## the reaction CCHCHCCCHO* + O* → CCHCHCCCO* + OH* on Mo(111)
harmonic transition-state theory on optB88-vdW//rev-vdW-DF2 results
remark: the same calculation in rev-vdW-DF2 missed its lab check on barriers
log10 of the forward rate coefficient in s⁻¹ per surface site at 200 °C, for unit coverages of the reactants: -0.6
log10 of the forward rate coefficient in s⁻¹ per surface site at 300 °C, for unit coverages of the reactants: 1.9
log10 of the forward rate coefficient in s⁻¹ per surface site at 400 °C, for unit coverages of the reactants: 3.6
log₁₀(k_−1/s⁻¹), reverse step, per site with θ = 1 for each reacting adsorbate, T = 300 °C: 4.7